Simulation summary

When As_{Ga} in zincblende gallium phosphide (N↑ − N↓ equivalent to 1 μB at q = +1 and 0 μB at q = 0) is calculated with r2SCAN (remark: this method missed its lab check), the transition level above valence band (+1/0) is 0.86 eV and the transition level below conduction band (+1/0) is 0.99 eV.
When Ga_{Ge}-Ga_{Ge} in argutite (germanium dioxide) (ground-state configuration in each charge state) is calculated with DD-r2SCAN (remark: the pair may not be bound; not checked against measurements), the transition level above valence band (-1/-2) is 1.47 eV, the pressure coefficient of the transition level's height above the valence band (-1/-2) is 2 meV/GPa and the pressure coefficient of the transition level's depth below the conduction band (-1/-2) is 50 meV/GPa.
When Vac_{O} in theta-alumina (C2/m) (O sublattice position coordinated by 3 Al atoms, mean separation 1.83 Å, total spin magnetization 1 μB (charge state +1), 0 μB (charge state 0), metastable state of the 0 defect) is calculated with r2SCAN (remark: one charge is never the lowest (negative U); this method missed its lab check), the transition level above valence band (+1/0) is 2.54 eV and the transition level below conduction band (+1/0) is 3.03 eV.
We ran HSE06 on S on C's site in C (Fd-3m) (net spin 0 μB at charge 0 and 1 μB at charge -1) and found that its transition level above valence band (0/-1) is 5.21 eV and its transition level below conduction band (0/-1) is 0.08 eV.